Simulation summary

According to r²SCAN+U, monoclinic Cu$_{2}$NiO$_{5}$W in C2/m, No. 12 has a D$_{calc}$ of 6.52 g/cm^3 and a decomposition energy ΔE$_{d}$ (compound minus competing phases) of 119 meV per atom.
At the DFT-PBEsol level, CoTiN in P4/nmm shows a bulk modulus B$_{0}$ of 253 GPa.
According to hybrid DFT (HSE06), triclinic S$_{5}$Se$_{5}$W$_{3}$ in P1, No. 1 has a calculated energy band gap of 1.73 eV.
According to r²SCAN+rVV10, Ir2VO7 in Cc has a ΔE$_{f}$ of -1.45 eV per atom.
According to spin-polarised G₀W₀@HSE06, monoclinic molybdenum ferrite in C2/m, No. 12 (start: HSE06) has a HSE06+G0W0 offset of the lowest empty d level above the conduction band minimum of 0.00 eV.
According to DFT (r2SCAN), tetragonal Fe$_{2}$Ge$_{2}$La in I4/mmm, No. 139 has a cell volume per atom of 18.3 Å³ per atom.
According to DFT (r2SCAN), monoclinic IrRuSn$_{6}$ in C2/m, No. 12 has a ΔE$_{f}$ of -0.11 eV per atom.
At the DFT (r2SCAN) level, the (130) surface of Nb4SiC2 in Cmcm shows a work function of 4.15 eV.
At the DFT (r2SCAN) level, the (010) surface of monoclinic Ca$_{4}$Fe$_{2}$GaMn$_{2}$O$_{24}$Y$_{4}$Zr$_{3}$ in Cc, No. 9 shows a surface formation energy of 1.34 J/m².
At the DFT (r2SCAN) level, MnTiN in P4/mmm shows an elastic shear modulus of 117 GPa and a tensile modulus of 286 GPa.
According to DFT (r2SCAN), the (101) surface of orthorhombic BCoMn in Fmmm, No. 69 has a work function of 4.15 eV.
At the r²SCAN+rVV10 level, SnRu2Se4 in Aea2 (no spin) shows a ΔE$_{f}$ of -0.26 eV per atom.